First-principles data

## CrTiZr2Hf4N4 [Imm2]
HISS results
calculated E_gap: 0.00 eV

## zinc-blende SiGe [F-43m], +2.25% uniaxial strain along [110], other dimensions held
r²SCAN results
⟨d_NN⟩: 2.409 Å
minimum distance from Si to its nearest neighbors: 2.409 Å
maximum first-shell Si–neighbour separation r_max: 2.428 Å

## PtZnH6 [R-3]
GGA-PBEsol results
mean atomic volume: 8.2 Å^3/atom

## Cu4Zr3Si2 [P-62m]
r²SCAN results
formation enthalpy: -0.57 eV/atom

## TiSnGe2Te2 [P4mm], +2.4% uniaxial strain along [001]
GGA-PBEsol results
remark: without LO-TO splitting
highest optical phonon frequency at Γ: 209 cm^-1

## TiNbN2 [Pmc2_1], on the lattice of NbMoN2
r²SCAN results
total EPC strength λ: 0.608
mean free path of electrons at room temperature: 2.594 nm

## InZrY2N [P4/mmm]
r2SCAN+rVV10 results
formation enthalpy: -1.12 eV/atom

## Ga2ZnY [P4/mmm]
HSE results
formation enthalpy: -0.51 eV/atom

## Sc2ZnIn [P4/mmm], +6.75% shear strain between [100] and [001]
r²SCAN results
density of states N(E) averaged over approximately E_F ± 0.2 eV: 0.689 states/eV per atom
mean carrier speed at the Fermi energy: 3.149 10⁵ m/s
E_strain: 21.42 meV atom⁻¹
tangential stress: 4.969 GPa

## Rb2ScInI2Br4 [P-1]
DD-RSH-CAM+SOC results
calculated E_gap: 4.14 eV

## AuPtNb6 [Pm-3]
PET-OMAD-S (machine-learned potential) results
polycrystalline transverse sound velocity: 2.412 km/s
θ_D^el: 313.0 K

## ThAg2K2S4 [C2/m], +0.8% uniaxial strain along [100]
r²SCAN results
lowest Γ-point phonon frequency excluding acoustic modes (imaginary reported as negative): 56.64 cm^-1

## BaCuSb [P-6m2]
LDA results
calculated E_gap: 0.00 eV

## AlBN2 [Pmc2_1], at 2 GPa
r²SCAN results
mean atomic volume: 8.0 Å^3/atom

## Cd2PbS3 [Imm2], +4.5% uniaxial strain along [001], other dimensions held
GGA-PBEsol results
E_strain: 9.907 meV atom⁻¹
uniaxial stress (tension positive): 2.527 GPa

## CdCaC4N4S4 [C2]
DSH results
calculated E_gap: 5.64 eV

## perovskite-type Rh3SmB
PBEsol+SOC results
density of states N(E) averaged over approximately E_F ± 0.4 eV: 1.872 states/eV per atom
largest local magnetic moment (spin contribution): 5.116 μB
max. abs. orbital moment on a single atom: 2.169 μB

## HgZn3S2Se2 [Pm]
r²SCAN results
lowest Γ-point phonon frequency excluding acoustic modes (imaginary reported as negative): 29.91 cm^-1

## Zn2Cu4Si2Se5S3 [P1]
HSE results
calculated E_gap: 2.09 eV

## Al2NiAg3La2 [P3m1]
PET-OMat-S (machine-learned potential) results
lowest Γ-point phonon frequency excluding acoustic modes (imaginary reported as negative): 60.33 cm^-1

## NbOBr2I [C2/m]
r2SCAN+D3(BJ) results
remark: doubtful
electron effective mass: 2.40 m₀

## Ga2In2N3Sb [R3m], at 4 GPa
GGA-PBEsol results
mean atomic volume: 16.5 Å^3/atom

## InMoO4F [C2/m], +3% uniaxial strain along [001]
r²SCAN results
direction-averaged optical dielectric constant: 2.887
n_avg (long-wavelength limit, mean over directions): 1.699

## AlGa2AsSb2 [I-4m2], -3% uniaxial strain along [110]
GGA-PBEsol results
mean transverse normal strain: 0.833 %